crystal; symmetry; system; functional; remark; result
Ag4Hg2SiGeS2Te6; #8; -; HSE12; -; theoretical energy gap 1.10 eV
InCuHfS3; P21/m; -; hybrid DFT (HSE06); -; theoretical energy gap 1.35 eV
V4Se3S5; #8; -; OFR2; -; "electronic density of states near the Fermi level (within about 0.4 eV) 0.623 states/eV per atom; spin polarization ratio near the Fermi energy 49.07 %; maximum atom-resolved spin moment 1.086 μ_B"
CoSb2O3Br2; -; substitutional Cl impurity at the O site (site 2 of 2) in a sheet, 1 in 12; BEEF-vdW; "not the ground state; doubtful"; work function φ 4.51 eV
γ-Ba4Ta2O9; #176; substitutional In impurity at the Ta site, 1 in 4; BLYP; -; "theoretical widest gap in the density of states around EF 3.643 eV; theoretical highest occupied to lowest unoccupied eigenvalue gap 0.000 eV"
ZrNb3Al2C2; #156; -; DFT (r2SCAN); -; "lattice parameter along the a axis 3.150 Å; c lattice constant 14.13 Å; ρ_calc 6.122 g/cc; mean nearest-neighbour distance 2.373 Å; minimum distance between any two atoms 2.188 Å"
Bi2Sb4SeTe8; #8; -; rVV10; doubtful: the gap is so narrow that the bands may be crossed or inverted; theoretical energy gap 0.12 eV
MoBr3; #59; substitutional S impurity at the Br site (site 1 of 4), 1 in 24; rVV10; -; "total magnetization of the cell 1 μ_B; maximum atom-resolved spin moment 1.771 μ_B"
chalcopyrite ZnSiSb2(1 1 0) surface; -; 8.5 Å film; DFT (r2SCAN); -; "mean nearest-neighbour distance 2.569 Å; extent of the slab's atomic coordinates along the surface normal 7.284 Å; minimum distance between any two atoms 2.486 Å"
GeGa2O4; Ama2; Sn substituting for Ga, 1 in 12; SOGGA; -; theoretical highest occupied to lowest unoccupied eigenvalue gap 0.560 eV
CsCl-type TiRu; -; substitutional Pb impurity at the Ru site, 25% Pb; PBEsol+DMFT; -; "maximum PM-phase persistent d-shell moment 0.162 μ_B; largest instantaneous d-shell moment m_inst 1.607 μ_B"
Cd3STe2(11-20) surface; #156; 8.9 Å film; WC; -; VBM depth below vacuum 5.40 eV
Au14CuGe; #38; neutral Cu-on-Au antisite defect (site 2 of 7), 32-atom cell; hybrid DFT (HSE06); -; electronic density of states near the Fermi level (within about 0.4 eV) 0.272 states/eV per atom
SnGe; Cm; neutral Sn vacancy (next to 3 Ge and 1 Sn), 36-atom cell; DFT (r2SCAN); doubtful: a label or description may not fit the structure that was computed; "average outward relaxation of the first-neighbor shell around the defect -0.670 Å; maximum host-atom displacement 2.401 Å"
Ce3FeAlS7; #173; neutral S monovacancy (site 1 of 3), 24-atom cell; PBEsol+SOC; -; "electronic density of states near the Fermi level (within about 0.4 eV) 2.034 states/eV per atom; total magnetization of the cell 7.493 μ_B; maximum atom-resolved spin moment 2.199 μ_B; largest orbital moment magnitude on any atom 0.671 μ_B"
YInI6; #5; -; r2SCAN+D3(BJ); -; theoretical minimum direct band gap 2.037 eV